DFT results

Task: estimate the DFT (PBEsol) result for a vanadium-on-Zr substitution in tetragonal Zr₂FePd₉ (P4/mmm) (sublattice concentration 1/4).
Answer: electronic density of states near the Fermi level (within about 0.4 eV) 0.623 states/eV per atom, degree of spin polarisation around EF -13.23 %, net spin magnetic moment per cell 9.598 μB and largest on-site spin moment 3.434 μB

Q: What does SevenNet-0 (machine-learned potential) give for hexagonal BaCdOS (P6₃mc) (remark: without LO-TO splitting)?
A: The top zone-centre optical mode is 436 cm^-1.

Q: What does HSE06 hybrid DFT give for a neutral Ga-site vacancy (next to 4 P) in triclinic Ga₂Al₂NP₃ (P1) (32-atom host supercell, chemical potentials taken from the elemental phases) (remark: doubtful: it includes the strain energy of another functional's geometry)?
A: The E_form is 4.74 eV.

Q: What does DFT (PBEsol) give for a Ba-on-La substitution in rhombohedral LaCuO₃ (sublattice concentration 1/8)?
A: The electronic density of states near the Fermi level (within about 0.4 eV) is 0.245 states/eV per atom.

Q: What does HSE06+D3(BJ) give for monoclinic NbSn₂Se₆ (C2/m)?
A: The theoretical band gap is 0.00 eV.

Task: estimate the r2SCAN meta-GGA result for an As-on-O substitution in ilmenite cadmium metastannate (R-3) (sublattice concentration 1/24).
Answer: substitution energy 6.21 eV

Task: estimate the HSE06 hybrid DFT result for orthorhombic SrCaAg₄Ge₂S₈ (P222).
Answer: E_f -0.81 eV per atom

Q: What does HSE06 hybrid DFT give for the (100) surface of WPtNi2 (I-4m2) (3.6 Å film)?
A: The theoretical band gap is 0.00 eV.